| compound | symmetry | system | theory | result |
|---|---|---|---|---|
| orthorhombic LiLaGe2 (lithium lanthanum germanide) | Pnma | (001) facet, 10.8 Å thick | r2SCAN | D(E) averaged from about 0.2 eV below to about 0.2 eV above EF 0.187 states/eV per atom |
| trigonal TiMo2 intermetallic | P-3m1 | (10-10) facet, 7.6 Å thick | PBEsol | workfunction 4.12 eV |
| InBi | P4/nmm | (101) surface, 10.4 Å film | r2SCAN | workfunction 4.04 eV |
| orthorhombic LiSrBi intermetallic | Pnma | neutral Bi on the Sr site, vs. pure elements, 24 atoms/cell | PBEsol | defect formation energy 2.50 eV |